Computed values

monoclinic NbNi2Te3 [No. 11] was studied in r2SCAN+rVV10, where its absorptive part of the interband relative permittivity at 0.5 eV equals 23, its absorptive part of the interband relative permittivity at 0.75 eV equals 13, its absorptive part of the interband relative permittivity at 1 eV equals 11, its absorptive part of the interband relative permittivity at 1.25 eV equals 12, its absorptive part of the interband relative permittivity at 1.5 eV equals 14 and its absorptive part of the interband relative permittivity at 2 eV equals 15.

cubic Ag7Rh [No. 225] was studied in r²SCAN, where its volume per atom equals 16.8 A^3/atom.

Within HSE06, trigonal Ba3BiFe2O8 [No. 164] is found to have a theoretical smallest valence-to-conduction band separation at the same k-point of 1.64 eV and a theoretical band gap with SOC of 1.50 eV.

Within r²SCAN, orthorhombic Gd3Ni [No. 62] is found to have a number of electrons in occupied 5d states per Gd atom of 2.2, an occupied Gd 5d band centre relative to EF of -1.46 eV, a number of electrons in occupied 4f states per Gd atom of 7.0, an occupied Gd 4f band centre relative to EF of -5.49 eV, a number of electrons in occupied 3d states per Ni atom of 8.8 and an occupied Ni 3d band centre relative to EF of -2.10 eV.

rhombohedral BiGa2I6K [No. 146] was studied in r2SCAN+rVV10, where its number of electrons in occupied 3p states per K atom equals 6.0, its centre of gravity of the occupied K 3p states with respect to the top of the valence band equals -14.29 eV, its number of electrons in occupied 6s states per Bi atom equals 2.0, its centre of gravity of the occupied Bi 6s states with respect to the top of the valence band equals -11.42 eV, its number of electrons in occupied 6p states per Bi atom equals 2.3 and its number of electrons in occupied 4s states per Ga atom equals 1.9.

Rh4SiB [C2/c] was studied in r²SCAN, where its nearest-neighbour bond length d(Rh–B) equals 2.11 Å and its nearest-neighbour bond length d(Rh–Si) equals 2.37 Å.

monoclinic C6H4Cl2N2NiO [No. 13] was studied in r2SCAN+rVV10, where its ratio of bulk to shear moduli (K/G) equals 2.20, its longitudinal acoustic velocity equals 4.28 km/s, its transverse speed of sound equals 2.28 km/s, its Debye sound velocity vD equals 2.55 km/s, its ΘD equals 337 K and its lower limit of lattice thermal conductivity equals 0.97 W/m·K.

Within r²SCAN, monoclinic IrMgO6Y2 [No. 14] is found to have a Bader partial charge averaged over Y sites of 2.24 e, a Bader partial charge averaged over Mg sites of 1.75 e, a Bader partial charge averaged over Ir sites of 1.69 e and a Bader partial charge averaged over O sites of -1.32 e.